Compound  System  Theory  Remark  Result
m-HfO₂ (100) slab in vacuum (P21/c, 2 cation layers)  bare surfaces  r2SCAN on r2SCAN+rVV10 geometries  not checked against measurements  surface energy per unit area (mean of both faces) 1.83 J/m²; relative energy with the bulk monoclinic (P21/c) phase set to zero 1551.3 meV per cation; absolute vacuum-level difference between the two surfaces 0.00 eV
freestanding (100)-oriented Hf₀.₅Zr₀.₅O₂ thin film 8 cation layers thick, cut from the ferroelectric orthorhombic Pca2_1 phase  spontaneous polarization along c, Hf and Zr on alternating atomic planes, 2:1 F-for-O exchange, 2 O replaced per 26 Å² of each surface  r2SCAN+rVV10  not checked against measurements  surface energy per unit area (mean of both faces, relative to the crystal and free HF and H2O at 0 K) -1.09 J/m²; E_rel w.r.t. bulk monoclinic P21/c, HF(g) and H₂O(g) at 0 K -178.0 meV per cation; parent-crystal ΔE vs. bulk monoclinic (P21/c) 38.7 meV per cation; total-energy change per oxygen atom of the bare film replaced by 2 F, with uptake of HF and release of H₂O (exothermic if negative) -2.365 eV; vacuum level difference between the polar faces (positive minus negative) -0.19 eV; ionisation energy minus that of the adsorbate-free film (taken from the bulk valence band edge, mean of both sides) 1.51 eV
freestanding (100)-oriented ZrO₂ thin film 6 cation layers thick, cut from the ferroelectric orthorhombic Pca2_1 phase  polar axis [001], H₂O-covered surfaces (2 H₂O/26 Å² each)  HSE06 on r2SCAN+rVV10 geometries  the same calculation in r2SCAN+rVV10 missed its lab check  surface energy per unit area (mean of both faces, relative to the crystal and free H2O at 0 K) -0.01 J/m²; mean H₂O uptake energy per molecule, relative to the adsorbate-free film (negative if downhill) -1.114 eV